{"compound": "β-Si3N4", "space_group": "P63/m", "system": "Hf on Si's site next to a vacancy of N, on the N site with 3 Si neighbours at a mean 1.73 Å, net spin 0 μB at charge +3 and 1 μB at charge +2, in a metastable form at charge +2", "method": "HSE06", "remark": "one charge is never the lowest (negative U); such values missed their lab check", "Franck–Condon shift d_FC in charge state +3, from the geometry of charge state +2 [eV]": 1.50, "Franck–Condon shift d_FC in charge state +2, from the geometry of charge state +3 [eV]": 1.94}
{"compound": "monoclinic HfO2", "space_group": "P21/c", "system": "C on O's site next to La on Hf's site, on the O site with 4 Hf neighbours at a mean 2.20 Å, net spin 0 μB at charge -1 and 1 μB at charge -2, in a metastable form at charge -1", "method": "DD-r2SCAN", "remark": "a lower electronic state was found; such values missed their lab check", "Franck–Condon shift d_FC in charge state -1, from the geometry of charge state -2 [eV]": 0.87, "mean number of phonons emitted (Huang–Rhys factor) on relaxing in charge state -1 from the charge -2 geometry": 25, "effective phonon frequency ħΩ for charge state -1 in the -1/-2 configuration coordinate diagram [meV]": 27, "Franck–Condon shift d_FC in charge state -2, from the geometry of charge state -1 [eV]": 0.88, "mean number of phonons emitted (Huang–Rhys factor) on relaxing in charge state -2 from the charge -1 geometry": 25, "effective phonon frequency ħΩ for charge state -2 in the -1/-2 configuration coordinate diagram [meV]": 28}
{"compound": "4H-carborundum", "system": "O–C defect pair (O_i–C_i), N↑ − N↓ equivalent to 1 μB at q = -1 and 0 μB at q = -2", "method": "HISS", "remark": "such values missed their lab check", "Franck–Condon shift d_FC in charge state -1, from the geometry of charge state -2 [eV]": 1.00, "mean number of phonons emitted (Huang–Rhys factor) on relaxing in charge state -1 from the charge -2 geometry": 23, "effective phonon frequency ħΩ for charge state -1 in the -1/-2 configuration coordinate diagram [meV]": 41, "Franck–Condon shift d_FC in charge state -2, from the geometry of charge state -1 [eV]": 0.59, "mean number of phonons emitted (Huang–Rhys factor) on relaxing in charge state -2 from the charge -1 geometry": 9.6, "effective phonon frequency ħΩ for charge state -2 in the -1/-2 configuration coordinate diagram [meV]": 57}
{"compound": "hexagonal La2O3", "space_group": "P-3m1", "system": "Ni on La's site, net spin 4 μB at charge +1 and 3 μB at charge 0", "method": "HSE06", "remark": "the same atoms are lower as another defect; from an extrapolated curve; such values missed their lab check", "Franck–Condon shift d_FC in charge state +1, from the geometry of charge state 0 [eV]": 0.97, "mean number of phonons emitted (Huang–Rhys factor) on relaxing in charge state +1 from the charge 0 geometry": 36}
{"compound": "diamond cubic Si", "space_group": "Fd-3m", "system": "Au on Si's site next to interstitial Li, net spin 1 μB at charge -1 and 0 μB at charge -2", "method": "DD-r2SCAN", "remark": "such values missed their lab check", "Franck–Condon shift d_FC in charge state -1, from the geometry of charge state -2 [eV]": 0.10, "mean number of phonons emitted (Huang–Rhys factor) on relaxing in charge state -1 from the charge -2 geometry": 5.5, "effective phonon frequency ħΩ for charge state -1 in the -1/-2 configuration coordinate diagram [meV]": 18, "Franck–Condon shift d_FC in charge state -2, from the geometry of charge state -1 [eV]": 0.10, "mean number of phonons emitted (Huang–Rhys factor) on relaxing in charge state -2 from the charge -1 geometry": 5.6, "effective phonon frequency ħΩ for charge state -2 in the -1/-2 configuration coordinate diagram [meV]": 18}
{"compound": "α-aluminum(III) oxide", "system": "La substituting for Al (LaAl), N↑ − N↓ equivalent to 1 μB at q = +1 and 0 μB at q = 0", "method": "HISS", "remark": "such values missed their lab check", "Franck–Condon shift d_FC in charge state +1, from the geometry of charge state 0 [eV]": 1.27, "mean number of phonons emitted (Huang–Rhys factor) on relaxing in charge state +1 from the charge 0 geometry": 23, "effective phonon frequency ħΩ for charge state +1 in the +1/0 configuration coordinate diagram [meV]": 46, "Franck–Condon shift d_FC in charge state 0, from the geometry of charge state +1 [eV]": 1.94, "mean number of phonons emitted (Huang–Rhys factor) on relaxing in charge state 0 from the charge +1 geometry": 32, "effective phonon frequency ħΩ for charge state 0 in the +1/0 configuration coordinate diagram [meV]": 55}
{"compound": "indium gallium zinc oxide", "space_group": "P2/m", "system": "N–Li defect pair (NO–LiZn), ordered cation arrangement, at the O site with 2 Ga and 2 Zn nearest neighbours, mean distance 1.99 Å, net magnetization 1 μB in charge state +3 and 2 μB in charge state +2, metastable structure in charge state +2", "method": "DD-r2SCAN", "remark": "one charge is never the lowest (negative U); such values missed their lab check", "Franck–Condon shift d_FC in charge state +3, from the geometry of charge state +2 [eV]": 1.56, "mean number of phonons emitted (Huang–Rhys factor) on relaxing in charge state +3 from the charge +2 geometry": 54, "effective phonon frequency ħΩ for charge state +3 in the +3/+2 configuration coordinate diagram [meV]": 26, "effective phonon frequency ħΩ for charge state +2 in the +3/+2 configuration coordinate diagram [meV]": 27, "emission linewidth at 0 K for hole capture by the +2 charge state [eV]": 0.53}
{"compound": "zinc-blende gallium(III) antimonide", "space_group": "F-43m", "system": "Ga-on-Sb antisite defect (GaSb), N↑ − N↓ equivalent to 0 μB at q = 0 and 1 μB at q = -1", "method": "HISS", "remark": "the spin is unsure; from an extrapolated curve; such values missed their lab check", "Franck–Condon shift d_FC in charge state 0, from the geometry of charge state -1 [eV]": 0.25, "mean number of phonons emitted (Huang–Rhys factor) on relaxing in charge state 0 from the charge -1 geometry": 26}
{"compound": "magnesium monoxide", "space_group": "Fm-3m", "system": "N substituting for O (NO), N↑ − N↓ equivalent to 1 μB at q = +2 and 2 μB at q = +1", "method": "HISS", "remark": "one charge is never the lowest (negative U); a lower electronic state was found; such values missed their lab check", "Franck–Condon shift d_FC in charge state +1, from the geometry of charge state +2 [eV]": 6.16}
{"compound": "rutile germanium(IV) oxide", "space_group": "P42/mnm", "system": "vanadium substituting for Ge, N↑ − N↓ equivalent to 1 μB at q = 0 and 2 μB at q = -1", "method": "DD-r2SCAN", "remark": "such values missed their lab check", "Franck–Condon shift d_FC in charge state 0, from the geometry of charge state -1 [eV]": 0.94, "mean number of phonons emitted (Huang–Rhys factor) on relaxing in charge state 0 from the charge -1 geometry": 11, "effective phonon frequency ħΩ for charge state 0 in the 0/-1 configuration coordinate diagram [meV]": 81, "Franck–Condon shift d_FC in charge state -1, from the geometry of charge state 0 [eV]": 0.95, "mean number of phonons emitted (Huang–Rhys factor) on relaxing in charge state -1 from the charge 0 geometry": 11, "effective phonon frequency ħΩ for charge state -1 in the 0/-1 configuration coordinate diagram [meV]": 80}
{"compound": "zinc-blende ZnS", "system": "Au substituting for Zn (AuZn), N↑ − N↓ equivalent to 1 μB at q = 0 and 0 μB at q = -1", "method": "r²SCAN", "remark": "such values missed their lab check", "Franck–Condon shift d_FC in charge state 0, from the geometry of charge state -1 [eV]": 0.23, "mean number of phonons emitted (Huang–Rhys factor) on relaxing in charge state 0 from the charge -1 geometry": 22, "effective phonon frequency ħΩ for charge state 0 in the 0/-1 configuration coordinate diagram [meV]": 7, "Franck–Condon shift d_FC in charge state -1, from the geometry of charge state 0 [eV]": 0.26, "mean number of phonons emitted (Huang–Rhys factor) on relaxing in charge state -1 from the charge 0 geometry": 25, "effective phonon frequency ħΩ for charge state -1 in the 0/-1 configuration coordinate diagram [meV]": 8}
{"compound": "rhombohedral LaAlO3", "space_group": "R-3c", "system": "Fe on Al's site, net spin 4 μB at charge +1 and 5 μB at charge 0", "method": "r²SCAN", "remark": "such values missed their lab check", "Franck–Condon shift d_FC in charge state +1, from the geometry of charge state 0 [eV]": 0.92, "mean number of phonons emitted (Huang–Rhys factor) on relaxing in charge state +1 from the charge 0 geometry": 19, "effective phonon frequency ħΩ for charge state +1 in the +1/0 configuration coordinate diagram [meV]": 39, "Franck–Condon shift d_FC in charge state 0, from the geometry of charge state +1 [eV]": 1.17, "mean number of phonons emitted (Huang–Rhys factor) on relaxing in charge state 0 from the charge +1 geometry": 24, "effective phonon frequency ħΩ for charge state 0 in the +1/0 configuration coordinate diagram [meV]": 42}
{"compound": "zinc-blende gallium monoarsenide", "space_group": "F-43m", "system": "Ir substituting for Ga (IrGa), N↑ − N↓ equivalent to 0 μB at q = +2 and 1 μB at q = +1", "method": "HSE06", "remark": "such values missed their lab check", "Franck–Condon shift d_FC in charge state +2, from the geometry of charge state +1 [eV]": 0.15, "mean number of phonons emitted (Huang–Rhys factor) on relaxing in charge state +2 from the charge +1 geometry": 11, "effective phonon frequency ħΩ for charge state +2 in the +2/+1 configuration coordinate diagram [meV]": 13, "Franck–Condon shift d_FC in charge state +1, from the geometry of charge state +2 [eV]": 0.16, "mean number of phonons emitted (Huang–Rhys factor) on relaxing in charge state +1 from the charge +2 geometry": 11, "effective phonon frequency ħΩ for charge state +1 in the +2/+1 configuration coordinate diagram [meV]": 13}
{"compound": "zinc-blende aluminium arsenide", "system": "Al vacancy defect (VAl), N↑ − N↓ equivalent to 1 μB at q = -2 and 0 μB at q = -3", "method": "DD-r2SCAN", "remark": "such values missed their lab check", "Franck–Condon shift d_FC in charge state -2, from the geometry of charge state -3 [eV]": 0.30, "mean number of phonons emitted (Huang–Rhys factor) on relaxing in charge state -2 from the charge -3 geometry": 18, "effective phonon frequency ħΩ for charge state -2 in the -2/-3 configuration coordinate diagram [meV]": 16, "Franck–Condon shift d_FC in charge state -3, from the geometry of charge state -2 [eV]": 0.36, "mean number of phonons emitted (Huang–Rhys factor) on relaxing in charge state -3 from the charge -2 geometry": 22, "effective phonon frequency ħΩ for charge state -3 in the -2/-3 configuration coordinate diagram [meV]": 16}
{"compound": "m-zirconium(IV) oxide", "system": "Cu substituting for Zr (CuZr), N↑ − N↓ equivalent to 1 μB at q = -2 and 0 μB at q = -3", "method": "HSE06", "remark": "such values missed their lab check", "Franck–Condon shift d_FC in charge state -2, from the geometry of charge state -3 [eV]": 1.11, "mean number of phonons emitted (Huang–Rhys factor) on relaxing in charge state -2 from the charge -3 geometry": 25, "effective phonon frequency ħΩ for charge state -2 in the -2/-3 configuration coordinate diagram [meV]": 39, "Franck–Condon shift d_FC in charge state -3, from the geometry of charge state -2 [eV]": 1.08, "mean number of phonons emitted (Huang–Rhys factor) on relaxing in charge state -3 from the charge -2 geometry": 27, "effective phonon frequency ħΩ for charge state -3 in the -2/-3 configuration coordinate diagram [meV]": 34}
{"compound": "alpha-quartz silicon(IV) oxide", "system": "H–vacancy defect pair (H_i–Vac_Si), N↑ − N↓ equivalent to 2 μB at q = +1 and 1 μB at q = 0", "method": "HISS", "remark": "such values missed their lab check", "Franck–Condon shift d_FC in charge state +1, from the geometry of charge state 0 [eV]": 2.83, "Franck–Condon shift d_FC in charge state 0, from the geometry of charge state +1 [eV]": 4.38}
{"compound": "monoclinic gallium sesquioxide", "system": "vacancy–Ca defect pair (VO–CaGa), CN(Ga site) = 6 O at 2.00 Å on average, CN(O site) = 3 Ga at 1.87 Å on average, total moment 1 μ_B in the 0 charge state and 0 μ_B in the -1 charge state, using the metastable structure of the 0 charge state", "method": "HISS", "remark": "one charge is never the lowest (negative U); such values missed their lab check", "Franck–Condon shift d_FC in charge state 0, from the geometry of charge state -1 [eV]": 1.49, "mean number of phonons emitted (Huang–Rhys factor) on relaxing in charge state 0 from the charge -1 geometry": 53, "effective phonon frequency ħΩ for charge state 0 in the 0/-1 configuration coordinate diagram [meV]": 24, "Franck–Condon shift d_FC in charge state -1, from the geometry of charge state 0 [eV]": 1.66, "mean number of phonons emitted (Huang–Rhys factor) on relaxing in charge state -1 from the charge 0 geometry": 47, "effective phonon frequency ħΩ for charge state -1 in the 0/-1 configuration coordinate diagram [meV]": 31}
{"compound": "zinc-blende Si0.5Ge0.5", "system": "Cu substituting for Si (CuSi), atomically ordered alloy, net magnetization 1 μB/cell (q = -2), 0 μB/cell (q = -3)", "method": "HSE06", "remark": "such values missed their lab check", "Franck–Condon shift d_FC in charge state -2, from the geometry of charge state -3 [eV]": 0.12, "mean number of phonons emitted (Huang–Rhys factor) on relaxing in charge state -2 from the charge -3 geometry": 7.9, "effective phonon frequency ħΩ for charge state -2 in the -2/-3 configuration coordinate diagram [meV]": 15, "Franck–Condon shift d_FC in charge state -3, from the geometry of charge state -2 [eV]": 0.11, "mean number of phonons emitted (Huang–Rhys factor) on relaxing in charge state -3 from the charge -2 geometry": 7.9, "effective phonon frequency ħΩ for charge state -3 in the -2/-3 configuration coordinate diagram [meV]": 14}
{"compound": "diamond (carbon)", "system": "vacancy–N defect pair (VC–NC), N↑ − N↓ equivalent to 2 μB at q = -1 and 1 μB at q = -2", "method": "HISS", "remark": "such values missed their lab check", "Franck–Condon shift d_FC in charge state -1, from the geometry of charge state -2 [eV]": 0.11, "mean number of phonons emitted (Huang–Rhys factor) on relaxing in charge state -1 from the charge -2 geometry": 1.3, "effective phonon frequency ħΩ for charge state -1 in the -1/-2 configuration coordinate diagram [meV]": 83, "Franck–Condon shift d_FC in charge state -2, from the geometry of charge state -1 [eV]": 0.12, "mean number of phonons emitted (Huang–Rhys factor) on relaxing in charge state -2 from the charge -1 geometry": 1.3, "effective phonon frequency ħΩ for charge state -2 in the -1/-2 configuration coordinate diagram [meV]": 86}
{"compound": "wurtzite zinc monoxide", "system": "Fe substituting for Zn (FeZn), N↑ − N↓ equivalent to 5 μB at q = +1 and 4 μB at q = 0", "method": "HSE06", "remark": "from an extrapolated curve; such values missed their lab check", "Franck–Condon shift d_FC in charge state 0, from the geometry of charge state +1 [eV]": 0.90, "mean number of phonons emitted (Huang–Rhys factor) on relaxing in charge state 0 from the charge +1 geometry": 16}
{"compound": "wurtzite gallium mononitride", "space_group": "P63mc", "system": "vacancy–Be defect pair (VGa–BeGa), net magnetization 1 μB (q = +1), 0 μB (q = 0), metastable geometry for q = 0", "method": "HISS", "remark": "the same atoms are lower as another defect; such values missed their lab check", "Franck–Condon shift d_FC in charge state +1, from the geometry of charge state 0 [eV]": 0.78, "mean number of phonons emitted (Huang–Rhys factor) on relaxing in charge state +1 from the charge 0 geometry": 16, "effective phonon frequency ħΩ for charge state +1 in the +1/0 configuration coordinate diagram [meV]": 44, "Franck–Condon shift d_FC in charge state 0, from the geometry of charge state +1 [eV]": 0.78, "mean number of phonons emitted (Huang–Rhys factor) on relaxing in charge state 0 from the charge +1 geometry": 15, "effective phonon frequency ħΩ for charge state 0 in the +1/0 configuration coordinate diagram [meV]": 46}
{"compound": "c-diindium trioxide", "system": "vacancy–N defect pair (VO–NO), net magnetization 1 μB (q = +2), 0 μB (q = +1), metastable geometry for q = +2", "method": "HSE06", "remark": "one charge is never the lowest (negative U); such values missed their lab check", "Franck–Condon shift d_FC in charge state +2, from the geometry of charge state +1 [eV]": 0.83, "mean number of phonons emitted (Huang–Rhys factor) on relaxing in charge state +2 from the charge +1 geometry": 31, "effective phonon frequency ħΩ for charge state +2 in the +2/+1 configuration coordinate diagram [meV]": 22, "Franck–Condon shift d_FC in charge state +1, from the geometry of charge state +2 [eV]": 1.13, "mean number of phonons emitted (Huang–Rhys factor) on relaxing in charge state +1 from the charge +2 geometry": 32, "effective phonon frequency ħΩ for charge state +1 in the +2/+1 configuration coordinate diagram [meV]": 31}
{"compound": "diamond-cubic germanium", "system": "vacancy–S defect pair (VGe–SGe), N↑ − N↓ equivalent to 1 μB at q = -1 and 0 μB at q = -2", "method": "HISS", "remark": "such values missed their lab check", "Franck–Condon shift d_FC in charge state -1, from the geometry of charge state -2 [eV]": 0.11, "mean number of phonons emitted (Huang–Rhys factor) on relaxing in charge state -1 from the charge -2 geometry": 8.6, "effective phonon frequency ħΩ for charge state -1 in the -1/-2 configuration coordinate diagram [meV]": 13, "Franck–Condon shift d_FC in charge state -2, from the geometry of charge state -1 [eV]": 0.16, "mean number of phonons emitted (Huang–Rhys factor) on relaxing in charge state -2 from the charge -1 geometry": 12, "effective phonon frequency ħΩ for charge state -2 in the -1/-2 configuration coordinate diagram [meV]": 13}
{"compound": "AlSb", "space_group": "F-43m", "system": "Ba on Al's site", "method": "HSE06", "remark": "unreliable, as a larger cell changes the relaxation energy greatly; not checked against measurements", "lattice reorganization energy λ (e⁻ capture, initial q = 0) [eV]": 0.32, "mean phonon energy E_ph for capture of an electron by the 0 charge state [meV]": 18}
{"compound": "2H-tungsten(IV) selenide", "system": "Cl substituting for Se (ClSe), N↑ − N↓ equivalent to 0 μB at q = +1 and 1 μB at q = 0", "method": "DD-r2SCAN", "remark": "from an extrapolated curve; such values missed their lab check", "Franck–Condon shift d_FC in charge state 0, from the geometry of charge state +1 [eV]": 0.16, "mean number of phonons emitted (Huang–Rhys factor) on relaxing in charge state 0 from the charge +1 geometry": 11}
{"compound": "wurtzite aluminium nitride", "space_group": "P63mc", "system": "H–Sc defect pair (H_i–Sc_Al), N↑ − N↓ equivalent to 1 μB at q = 0 and 0 μB at q = -1", "method": "DD-r2SCAN", "remark": "one charge is never the lowest (negative U); such values missed their lab check", "Franck–Condon shift d_FC in charge state 0, from the geometry of charge state -1 [eV]": 1.12, "mean number of phonons emitted (Huang–Rhys factor) on relaxing in charge state 0 from the charge -1 geometry": 17, "effective phonon frequency ħΩ for charge state 0 in the 0/-1 configuration coordinate diagram [meV]": 61, "Franck–Condon shift d_FC in charge state -1, from the geometry of charge state 0 [eV]": 1.42, "mean number of phonons emitted (Huang–Rhys factor) on relaxing in charge state -1 from the charge 0 geometry": 19, "effective phonon frequency ħΩ for charge state -1 in the 0/-1 configuration coordinate diagram [meV]": 70}
{"compound": "C-type yttrium sesquioxide", "system": "Sb substituting for Y (SbY), Y site, CN = 6 (O), d_avg = 2.28 Å, M = 1 μB (q = -1), 0 μB (q = -2)", "method": "DD-r2SCAN", "remark": "one charge is never the lowest (negative U); such values missed their lab check", "Franck–Condon shift d_FC in charge state -1, from the geometry of charge state -2 [eV]": 1.09, "mean number of phonons emitted (Huang–Rhys factor) on relaxing in charge state -1 from the charge -2 geometry": 36, "effective phonon frequency ħΩ for charge state -1 in the -1/-2 configuration coordinate diagram [meV]": 25, "Franck–Condon shift d_FC in charge state -2, from the geometry of charge state -1 [eV]": 1.20, "mean number of phonons emitted (Huang–Rhys factor) on relaxing in charge state -2 from the charge -1 geometry": 37, "effective phonon frequency ħΩ for charge state -2 in the -1/-2 configuration coordinate diagram [meV]": 28}
{"compound": "rutile (titanium(IV) oxide)", "system": "Au substituting for Ti (AuTi), magnetic moment 1 μB in charge state 0 and 0 μB in charge state -1, metastable configuration in charge states 0 and -1", "method": "DD-r2SCAN", "remark": "one charge is never the lowest (negative U); depends on the cell's size; a lower state was found; such values missed their lab check", "Franck–Condon shift d_FC in charge state 0, from the geometry of charge state -1 [eV]": 0.85, "mean number of phonons emitted (Huang–Rhys factor) on relaxing in charge state 0 from the charge -1 geometry": 15, "effective phonon frequency ħΩ for charge state 0 in the 0/-1 configuration coordinate diagram [meV]": 49, "Franck–Condon shift d_FC in charge state -1, from the geometry of charge state 0 [eV]": 0.81, "mean number of phonons emitted (Huang–Rhys factor) on relaxing in charge state -1 from the charge 0 geometry": 14, "effective phonon frequency ħΩ for charge state -1 in the 0/-1 configuration coordinate diagram [meV]": 48}
{"compound": "HfZrO4", "space_group": "Pc", "system": "interstitial N, net spin 0 μB at charge +1 and 1 μB at charge 0", "method": "HSE06", "remark": "from an extrapolated curve; such values missed their lab check", "Franck–Condon shift d_FC in charge state 0, from the geometry of charge state +1 [eV]": 4.00}
{"compound": "cubic scandium sesquioxide", "space_group": "Ia-3", "system": "Sc vacancy defect (VSc), Sc site, CN = 6 (O), d_avg = 2.12 Å, M = 0 μB (q = +1), 1 μB (q = 0)", "method": "HISS", "remark": "the spin is unsure; may be a broken-symmetry spin state; such values missed their lab check", "Franck–Condon shift d_FC in charge state +1, from the geometry of charge state 0 [eV]": 1.35, "mean number of phonons emitted (Huang–Rhys factor) on relaxing in charge state +1 from the charge 0 geometry": 27, "effective phonon frequency ħΩ for charge state +1 in the +1/0 configuration coordinate diagram [meV]": 45, "Franck–Condon shift d_FC in charge state 0, from the geometry of charge state +1 [eV]": 1.44, "mean number of phonons emitted (Huang–Rhys factor) on relaxing in charge state 0 from the charge +1 geometry": 27, "effective phonon frequency ħΩ for charge state 0 in the +1/0 configuration coordinate diagram [meV]": 49}